conversion of the ring species cyclo[C(CCH)CHCHCHCH]* to cyclo[C(CCH)CCHCHCH]* with release of H* onto Al/Co-terminated CoAl(110) was studied in optB88-vdW//rev-vdW-DF2 (remark: the same calculation in rev-vdW-DF2 missed its lab check), where its forward activation barrier from the adsorbed reactant equals 0.63 eV. Within r2SCAN-D4//ωB97X-D3(BJ), the gas-phase dissociative ionization e⁻ + YCl3(NHMe2) → YCl2(NHMe2)⁺ + Cl + 2 e⁻ (remark: not checked against measurements) is found to have a 0 K thermochemical threshold energy of 11.10 eV. Within r2SCAN ΔSCF on r2SCAN+rVV10 geometries, a Cl atom (bonded to Mo; one of 2 alike) of intact adsorbed MoO2Cl2 on AlN(0001) with NH3 adsorbed on a quarter of the first-layer Al atoms and NH2 on all the others (at a coverage of 1.00/nm²) (remark: not checked against measurements; the slab has an unscreened polarization field) is found to have a Cl 2p3/2 binding-energy shift excluding final-state relaxation, relative to Cl bound to Mo in gaseous MoO2Cl2 of -2.29 eV. Within optB88-vdW//rev-vdW-DF2, the cyclo[C(CH2CH3)CH2CH2CH2CHCH] surface species on ruthenium (0001) (remark: the same calculation in rev-vdW-DF2 missed its lab check) is found to have an E_f (vs. CH4(g), H2(g)) of 4.85 eV. The reaction O-H* + Ru(EtCp)2 → O-Ru(EtCp)* + EtCpH (Ru(EtCp)2 = bis(ethylcyclopentadienyl)ruthenium) on a-TiO2 with a surface OH coverage of 4.1 per nm² (simulation cell cross-section 1.46 nm²) was studied in HSE06-D3(BJ)//r2SCAN+rVV10 (remark: r2SCAN+rVV10 missed its lab check on barriers; one patch of a glass that a learned potential made), where its ΔE‡ (from the adsorbed state) equals 1.82 eV and its transition-state energy relative to the separated reactants equals 0.34 eV. BH2N(C(CH3)(NCH3))(CH3) on Cu(111) was studied in r2SCAN+rVV10//rev-vdW-DF2 (remark: the same calculation in rev-vdW-DF2 missed its lab check on binding energies), where its adsorption Gibbs free energy ΔG_ads(T, p) at T = 200 °C and p = 10 Pa, harmonic approximation equals -0.26 eV, its adsorption Gibbs free energy ΔG_ads(T, p) at T = 300 °C and p = 10 Pa, harmonic approximation equals 0.04 eV and its adsorption Gibbs free energy ΔG_ads(T, p) at T = 400 °C and p = 10 Pa, harmonic approximation equals 0.34 eV. the gas-phase dissociation ZnMePh⁻ → ZnPh + CH3⁻ was studied in ωB97M-V//ωB97X-D3(BJ) (remark: not checked against measurements; the ion is at best metastable), where its E_diss at 0 K equals 2.81 eV. Within HSE06 ΔSCF, the mean line of the regular Zr atoms inside the orthorhombic Hf0.5Zr0.5O2 in a stack of o-phase Hf0.5Zr0.5O2(100) on an amorphous Al2O3 layer (remark: one small model of the interface; the alloy is an ordered stand-in) is found to have a difference of the Zr 3d binding energy from that of gaseous ZrF4 (the solid's counted from the valence band maximum of orthorhombic Hf0.5Zr0.5O2, and the gas's from the vacuum level) of -11.95 eV. P incorporated on the Zn sublattice in wurtzite ZnO (P63mc) (charge +3, C3v symmetry, local vibrational mode: the 2nd highest of 3 found about its light atoms, mainly a stretch of O-P) was studied in PBEsol at r2SCAN's lattice (remark: its lab check passed, but had no case like this; further local modes may be missing), where its ν_harm equals 899 cm^-1. Within LAK on r2SCAN geometries, an O atom (bonded to 2 In, 1 Ga and 1 Zn at 1.88 to 2.21 Å) in amorphous phase of In-Ga-Zn-O with 4:2:3 cation stoichiometry (pristine, quenched model 4) (remark: such values missed their lab check; a learned potential made the glass) is found to have a NQCC C_Q for ¹⁷O of -1.57 MHz. Within harmonic transition-state theory on optB88-vdW//rev-vdW-DF2, the reaction (CH3)3CNH2* → CH3C(CH2)(CH3)NH2* + H* on Mo(110) (remark: the same calculation in rev-vdW-DF2 missed its lab check on barriers) is found to have a lg(k_fwd/s⁻¹) at 200 °C of 6.0, a lg(k_fwd/s⁻¹) at 300 °C of 7.1, a lg(k_fwd/s⁻¹) at 400 °C of 7.9, a log10(k_rev/s⁻¹) at 300 °C, per site at unit coverages of 2.8 and a log₁₀ of the surface reaction probability per collision from the gas phase at 300 °C of 0.0. pseudomorphic Ti on bare TiN(111), ending in Ti (3-monolayer film) was studied in r2SCAN+rVV10 (remark: the slab's magnetism may be an artefact), where its workfunction equals 4.04 eV, its shortest bond from the contact layer to a substrate Ti atom equals 2.91 Å, its abs(μ_spin) per atom (Hirshfeld, top layer) equals 1.36 Bohr magnetons and its d-band centre of the outermost atomic layer, referenced to the Fermi energy equals 1.09 eV.